Computed values

At the HSE level, Mn<sub>Ga</sub>–S<sub>N</sub> in GaN (charge +1, spin 2, about Cs symmetry, nucleus: Ga with 4 N at 1.94 to 1.96 Å, 3.29 Å from the atom with the most spin, mean of 2 alike) (remark: the sign means little, as η is near 1) shows an e²qQ/h for ⁶⁹Ga of 4.30 MHz and a η of 0.93. According to HSE, Be<sub>Ga</sub>–Zr<sub>Ga</sub> in beta-Ga<sub>2</sub>O<sub>3</sub> (C2/m, #12) (charge +1, spin 1/2, on the Ga site with 4 O at a mean 1.84 Å and the Ga site with 6 O at a mean 2.00 Å, about C1 symmetry, nucleus: Ga with 6 O at 1.91 to 2.11 Å, 2.11 Å from the atom with the most spin) has an e²qQ/h for ⁶⁹Ga of 23.1 MHz, a η of 0.12, a N↑ − N↓ in the atom's Voronoi cell of -0.006 electrons, a local s-channel spin population (PAW-sphere projection) of -0.003 electrons, a N<sub>p</sub>↑ − N<sub>p</sub>↓ in the atom's PAW sphere of -0.006 electrons and an atomic d spin population ρ<sub>d</sub> (PAW sphere) of -0.001 electrons.